Computed values

| formula | space group | case | method | remark | result |
|---|---|---|---|---|---|
| CaLaAlGaSi2 | C2/m | - | HSE06 | - | density of states within about 0.4 eV of the Fermi level 0.340 states/eV per atom; energy of mixing from CaLaAl2Si2 and CaLaGa2Si2 in the P-3m1 structure 1.426 meV/atom |
| CrHfAs<sub>2</sub> | P-3m1 | biaxially strained by +2% in the (0001) plane, cell otherwise fixed | N12 | - | density of states within about 0.4 eV of the Fermi level 0.539 states/eV per atom; largest spin moment on one atom 2.348 μB; energy relative to the unstrained cell 10.72 meV/atom; mean in-plane stress, positive in tension 5.056 GPa |
| RhO<sub>2</sub> | R-3m | - | rVV10 | - | density of states within about 0.4 eV of the Fermi level 0.864 states/eV per atom; highest zone-centre vibration of the computed cell 504.9 cm⁻¹ |
| Cr<sub>2</sub>FeCoAl<sub>8</sub> | I4/mmm | - | PBEsol | not the ground state | density of states within about 0.4 eV of the Fermi level 0.484 states/eV per atom; spin polarisation near the Fermi level -4.15 %; shear modulus (Hill average) 82.12 GPa; Young's modulus (Hill average) 205.7 GPa; elastic constant C11 254.9 GPa; elastic constant C12 72.04 GPa |
| Sc<sub>6</sub>CoNi<sub>3</sub>Zn<sub>2</sub> | I4mm | - | HSE06 | - | density of states within about 0.4 eV of the Fermi level 0.488 states/eV per atom |
| Ti<sub>6</sub>HfNb<sub>2</sub>In<sub>3</sub> | Cmmm | -2.4% equibiaxial strain in (001) | TASK | - | density of states within about 0.4 eV of the Fermi level 0.929 states/eV per atom |
| PtTe | Cmcm | - | r2SCAN | - | density of states within about 0.4 eV of the Fermi level 0.525 states/eV per atom; highest zone-centre vibration of the computed cell 156.5 cm⁻¹ |
| Nb<sub>2</sub>W | C2/m | - | PBEsol | - | density of states within about 0.4 eV of the Fermi level 0.938 states/eV per atom |
| Mg<sub>3</sub>ZnCd | Cm | - | HSE06 | - | density of states within about 0.4 eV of the Fermi level 0.281 states/eV per atom; highest zone-centre vibration of the computed cell 283.9 cm⁻¹ |
| Ba<sub>2</sub>Ca<sub>6</sub>Zn<sub>3</sub>Ag | I4mm | - | HISS | - | density of states within about 0.4 eV of the Fermi level 0.719 states/eV per atom; energy of mixing from BaCa3Zn2 and BaCa3Ag2 in the P4mm structure -0.141 meV/atom |
| HfScNi<sub>4</sub>Si<sub>4</sub> | Cmmm | - | PBEsol | - | density of states within about 0.4 eV of the Fermi level 0.602 states/eV per atom; shear modulus (Hill average) 75.03 GPa; Young's modulus (Hill average) 196.8 GPa; highest zone-centre vibration of the computed cell 506.9 cm⁻¹; energy of mixing from ScNi2Si2 and HfNi2Si2 in the I4/mmm structure -0.602 meV/atom; Poisson's ratio (Hill average) 0.311 |
| RuCoNiAl<sub>3</sub> | P4mm | - | r2SCAN | - | density of states within about 0.4 eV of the Fermi level 0.390 states/eV per atom; highest zone-centre vibration of the computed cell 407.9 cm⁻¹ |
| ZrNi<sub>4</sub>Ga | F-43m | - | HSE06 | - | density of states within about 0.4 eV of the Fermi level 0.563 states/eV per atom |
| Hf2ZrIr6Pt3 | C2/m | +1.5% biaxial strain in the (001) plane, other dimensions held | HSEsol | - | density of states within about 0.4 eV of the Fermi level 0.331 states/eV per atom; energy relative to the unstrained cell 15.55 meV/atom; mean in-plane stress, positive in tension 10.52 GPa |
| WHfMo2S8 | P-6m2 | on the lattice of WTiMo2S8 | rev-vdW-DF2 | - | density of states within about 0.4 eV of the Fermi level 0.105 states/eV per atom |
| FeCo<sub>3</sub>B<sub>2</sub> | Fmm2 | - | r2SCAN | - | density of states within about 0.4 eV of the Fermi level 0.553 states/eV per atom; spin polarisation near the Fermi level -55.77 %; highest zone-centre vibration of the computed cell 571.2 cm⁻¹; largest spin moment on one atom 2.725 μB |